| Crystal | Symmetry | System | observed | Method | Result |
|---|---|---|---|---|---|
| SnMoSe4 | P-6m2 | +0.75% biaxial strain in the (0001) plane | - | rev-vdW-DF2 | volume 23 Å³ per atom |
| Ti₂Mo₅CrN₈ | P3m1 | - | - | DFT (PBE) | lattice constant a 2.849 Å; lattice constant c 22.28 Å; density 7.840 g/cm³; mean distance to the nearest neighbour 2.132 Å; shortest distance from N to its first shell of neighbours 2.063 Å; longest distance from N to its first shell of neighbours 2.246 Å |
| t-zirconia | - | under uniaxial strain of +1% in the [110] direction | unstrained ZrO2 (tetragonal, P42/nmc): band gap = 5.8 eV | DFT (LDA) | theoretical band gap 3.9 eV |
| IrNiSi₂ | Pmn2₁ | - | - | DFT (r2SCAN) | theoretical band gap 0.0 eV |
| Fe₅Co₃ | Im-3m | +3% equibiaxial strain in (111), other strain components zero | - | DFT (PBEsol) | net magnetic moment 2.3 μB per atom |
| TiMo₄ | R-3m | under 6 GPa | - | DFT (PBEsol) | lattice constant a 2.943 Å; lattice constant c 30.70 Å; density 9.342 g/cm³; mean distance to the nearest neighbour 2.637 Å; shortest distance from Mo to its first shell of neighbours 2.626 Å; longest distance from Mo to its first shell of neighbours 2.943 Å |
| Ag₄VAl₃O₈ | R-3m | - | - | PBE+U | net magnetic moment 0.1 μB per atom |
| Li₃PSeS₃ | Aem2 | - | - | MACE-MPA-0+D3(BJ) (machine-learned potential) | formation energy -1.0 eV per atom |